Calculated properties

With HSE06 on r2SCAN+rVV10 geometries, we obtain for AlN with 6.25% cation-site Ge doping compensated by 2.08% cation-site vacancies in the layered-hexagonal (h-BN-type) phase, layers held planar (unstressed, disorder represented by a single Al$_{44}$Ge$_{3}$N$_{48}$ quasirandom cell) (remark: not checked against measurements) an energy relative to the wurtzite phase of 222.0 meV per formula unit.
Calculations on Ni substituting for Hf in monoclinic HfO$_{2}$ (lowest-energy structure taken separately for each charge) with DD-r2SCAN (remark: the spin is unsure; not checked against measurements) yield a transition level above valence band (-1/-2) of 1.67 eV, a pressure coefficient of the transition level's height above the valence band (-1/-2) of 27 meV/GPa and a pressure coefficient of the transition level's depth below the conduction band (-1/-2) of -19 meV/GPa.